Crystal & Space group & System & Functional & Remark & Energy per atom referenced to the P41212 structure [meV per atom] \\
\hline
alpha-quartz SiO$_{2}$ & - & - & non-SCC DFTB (tight binding) & - & -1.77 \\
trigonal CO$_{2}$ & P3$_{1}$21 & - & PW91 & doubtful: it includes the strain energy of another functional's geometry & 93.13 \\
γ-NaFeO$_{2}$ & - & P212121 before optimization & SCAN & not the ground state; doubtful: it includes the strain energy of another functional's geometry & 0.12 \\
hexagonal HS & P6$_{3}$mc & - & PET-OMat-S (machine-learned potential) & doubtful: it includes the strain energy of another functional's geometry & 387.7 \\